{"compound": "Al6 Si5", "space_group": "R3̄c", "system": "(0001) in-plane biaxial strain of -2.4%", "method": "HSE06", "V/N [Å^3/atom]": 18.5}
{"compound": "Pb1 Se1", "space_group": "I4/mmm", "system": "at 2 GPa", "method": "optB88-vdW", "remark": "without LO-TO splitting", "highest Γ-point phonon frequency [cm-1]": 155}
{"compound": "C3 Ga1 Ge3 N1", "space_group": "Pm", "method": "PBEsol", "V/N [Å^3/atom]": 11.8}
{"compound": "chalcopyrite InGaP₂", "space_group": "I4̄2d", "method": "r2SCAN", "heat of formation [eV/atom]": -0.43}